Nd2YMgO5Cl (P21/c); DFT-HSE06 (remark: 4f levels left out); theoretical direct band gap 5.45 eV